According to DFT-LDA, VSi [Pnma] has a density of states within about 0.2 eV of the Fermi level of 0.882 states/eV per atom.
At the DFT (r2SCAN) level, MnRuNiAl [#216] (+2.25% axial strain in the [001] direction) shows a density of 7.856 g/cm³, a mean distance to the nearest neighbour of 2.551 Å, a shortest distance from Mn to its first shell of neighbours of 2.551 Å, a longest distance from Mn to its first shell of neighbours of 2.551 Å and a mean transverse strain of -0.733 %.
At the r2SCANh level, LiScAuAl [#216] shows a calculated band gap of 0.87 eV.
At the rVV10 level, InGaSSe$_2$ [#160] shows a lowest optical phonon at the zone centre (negative if imaginary) of 33.07 cm⁻¹.
At the r2SCAN+rVV10 level, InNbO$_4$ [#109] shows a formation energy of -2.49 eV per atom.
At the r2SCAN+SOC level, YScAu$_2$Ga$_2$ [#164] shows a formation energy of -0.90 eV per atom.
According to r2SCAN+rVV10+SOC, Hf$_5$BN$_4$ [#87] (at 3 GPa) has a volume of 11.8 Å³ per atom.
According to hybrid DFT (HSE06), La$_2$AgSi [#47] has a calculated band gap of 0.00 eV.
According to DFT (PBEsol), B$_2$Al$_2$NAsP$_2$ [#5] has a shear modulus (Hill average) of 81.59 GPa, a Young's modulus (Hill average) of 204.4 GPa, a highest zone-centre vibration of the computed cell of 846.4 cm⁻¹, an energy of mixing from B2Al2NP3 and B2Al2NAs3 in the C2 structure of -19.16 meV/atom, a Poisson's ratio (Hill average) of 0.252 and a longitudinal speed of sound in a polycrystal of 8.444 km/s.
According to DFT (r2SCAN), CaAuPdGe$_2$ [#119] has a formation energy of -0.59 eV per atom.
According to DFT (PBEsol), CaPbScIn [#216] has a formation energy of -0.40 eV per atom.
According to MACE-MPA-0 (machine-learned potential), V$_6$B$_3$C [#38] (constrained to the Mo$_6$B$_3$C lattice) has a lowest optical phonon at the zone centre (negative if imaginary) of 96.46 cm⁻¹.
According to DFT (r2SCAN), Al5Sb3As2 [Cm] (+0.75% biaxial strain in the (001) plane) has a lowest optical phonon at the zone centre (negative if imaginary) of 65.10 cm⁻¹.
According to PET-OMat-S (machine-learned potential), Mg2C [Fm-3m] (+0.75% biaxial strain in the (110) plane) has a volume of 13.7 Å³ per atom.
At the DFT (PBEsol) level, LiAgCl$_2$ [#122] shows a formation energy of -1.14 eV per atom.
According to DFT-LDA, RbNiH [Cmcm] (remark: doubtful: it includes the strain energy of another functional's geometry) has a formation energy of 0.06 eV per atom.
At the WC level, LaPdZnSi$_2$ [#119] (constrained to the LaPdZnGe$_2$ lattice) shows a density of states within about 0.2 eV of the Fermi level of 0.253 states/eV per atom.
At the DFT (r2SCAN) level, Ga$_2$B$_4$N$_3$P$_3$ [#21] shows an electron effective mass of 0.25 electron masses.
At the HSE06+D3(BJ) level, ZrTiSnS$_6$ [#156] shows a calculated smallest direct gap of 1.262 eV.
At the RPA@r2SCAN level, InScGaB2N5 [Cm] shows a formation energy of -0.57 eV per atom.
At the r2SCAN+SOC level, MgGePAs [R3m] shows a density of states within about 0.2 eV of the Fermi level of 0.082 states/eV per atom.
According to rev-vdW-DF2, HfZrHg2 [P4mm] has a formation energy of -0.08 eV per atom.
According to hybrid DFT (HSE06), YPd$_7$ [#225] has a bulk modulus of 147 GPa.
At the optB88-vdW level, TaNbV$_{10}$ [#12] shows a density of states within about 0.4 eV of the Fermi level of 1.619 states/eV per atom.
According to hybrid DFT (HSE06), Pb$_3$Ta$_2$O$_8$ [#166] has a calculated smallest direct gap of 4.317 eV.
At the DFT (PBEsol) level, Al2AsSb [Pmm2] (remark: doubtful) shows a mean electronic relative permittivity of 11.03, a mean lattice thermal conductivity at 300 K of 23.48 W/(m K), a mean lattice thermal conductivity at 300 K with a single isotope of each element of 23.73 W/(m K) and a long-wavelength refractive index (mean over directions) of 3.321.
According to MACE-MPA-0 (machine-learned potential), BaGaSi [#47] has a formation energy of -0.45 eV per atom.
According to DD-RSH-CAM, GeF$_4$ [#217] (at 3 GPa) has a calculated smallest direct gap of 13.26 eV.
At the HISS level, Zr$_2$ZnIn [#47] (remark: without LO-TO splitting) shows a highest zone-center phonon of 216 cm⁻¹.
According to rev-vdW-DF2, NiGaO$_3$ [#194] ((11-20)-plane biaxial strain: +1%) has a magnetic moment of 0.20 μB per atom.
According to hybrid DFT (HSE06), RbLiNa2SeS [Imm2] has a formation energy of -1.06 eV per atom.
According to DFT (r2SCAN), PtAu$_2$Cu$_9$ [#164] has a volume of 12.8 Å³ per atom.